Simulation summary

Compound; System; Functional; Phosphorus–chlorine bond length [Å]; Bond length between adsorbate P and surface Ru [Å]; Height h above the top non-H atom of the adsorbate-free slab [Å]
H-covered Ru(0001) (θ = 1 ML, fcc sites); P atom (bonded to 3 Cl, and to Ru of the surface) of intact adsorbed PCl3, coverage 0.99 per nm²; r2SCAN+rVV10; 2.04; 2.22; 2.7